Calculated properties

HfTi3Pt6Ni6 in Fmm2 by r2SCAN meta-GGA -> energy of mixing ΔE_mix (reference states: Ti2Pt3Ni3 and Hf2Pt3Ni3, both in space group Pmmm) 5.882 meV per atom